r²SCAN run on C substituting for O, with H added, near the a-HfO2/a-In2O3 interface, 6.4 Å into the amorphous In2O3 from interface 1 (remark: one site in one model; includes a wider rearrangement of the stack; an unsure charge correction; its depth differs with its charge; not checked against measurements) finished: binding energy (positive if bound) relative to interstitial H 4.9 Å into the amorphous In2O3, Fermi level at the VBM of amorphous In2O3 = -0.28 eV, H binding energy relative to interstitial H 4.9 Å into a-In2O3, positive if bound, E_F at midgap of a-In2O3 = -0.28 eV, binding energy relative to interstitial H 4.9 Å into amorphous In2O3, bound positive, Fermi level at the amorphous In2O3 conduction band edge = -0.28 eV